DFT results

Compound & Space group & System & Theory & Remark & Largest long-lived d-shell local moment in the paramagnetic state [Bohr magnetons] & Highest instantaneous on-site magnetic moment of the d electrons [Bohr magnetons] \\
\hline
FeSeO4 & Pmn21, no. 31 & (100) slab, slab thickness = 11.9 Å & PBEsol+DMFT & not the ground state & 3.878 & 3.895 \\